Simulation summary

* a-In-Zn-O (cation ratio In:Zn = 1:5), free of defects: LAK ΔSCF on r2SCAN geometries (remark: such values missed their lab check; a learned potential made the glass) change in the mean O 1s − Zn 2p binding-energy difference relative to crystalline ZnO, highest of 6 quenched samples -0.35 eV, 1σ spread of the change in the mean binding energy difference (O 1s − Zn 2p) across 6 quenched samples 0.08 eV